The (100) surface of Cd4FeOSe4 (I-4) (9.1 Å film) was studied in r²SCAN+rVV10, where its D(E) averaged from about 0.2 eV below to about 0.2 eV above EF equals 0.177 states/eV per atom, its spin polarization near the Fermi level equals -97.71 % and its maximum spin magnetic moment on a single atom equals 3.395 μ_B.

Within mBEEF, V_K⁰ (next to 4 F and 2 H) in tetragonal K₃H₂F (I4/mmm) (supercell size: 30 atoms) is found to have a net μ_spin per cell of 1 μ_B and a maximum spin magnetic moment on a single atom of 0.067 μ_B.

V_Ca⁰ in rhombohedral Ca₂Pd₃Au (R3̄m) (supercell size: 24 atoms) was studied in DFT-PBEsol, where its D(E) averaged from about 0.4 eV below to about 0.4 eV above EF equals 0.456 states/eV per atom.

Ga_Cu in cubic Pt₇Cu (Fm3̄m) (1 of 4 replaced) was studied in DFT (r2SCAN), where its D(E) averaged from about 0.4 eV below to about 0.4 eV above EF equals 1.047 states/eV per atom.

Within DFT (r2SCAN), the (101) tetragonal SrRuZnP surface (P4/nmm) (film 11.1 angstroms in thickness) is found to have a γ_surf of 0.8 J/m².

The (100) surface of MgSbSe2I (C2/m) (19.8 Å film) was studied in rSCAN, where its calculated lowest direct bandgap equals 1.174 eV.

Within DFT-PBEsol, the (110) tetragonal Mg₂Sc₃Cu surface (P4/mmm) (film 6.9 angstroms in thickness) is found to have an electron work function of 3.4 eV.

Within DFT (r2SCAN), a thin (101̄0)-oriented layer of BaGa₅ (slab thickness of about 8 Å) (remark: doubtful) is found to have a D(E) averaged from about 0.2 eV below to about 0.2 eV above EF of 0.271 states/eV per atom.